With r2SCAN+rVV10, we obtain for tricarbonyl(trimethylenemethane)ruthenium adsorbed on hydroxylated monoclinic HfO₂(1̄11) slab with a terminal OH density of 2.3 nm⁻² and a bridging OH density of 2.3 nm⁻² (1.31 nm² supercell) a shortest distance from the molecule's O to the surface's Hf of 2.55 Å and a net Bader charge on the adsorbed molecule of -0.01 e.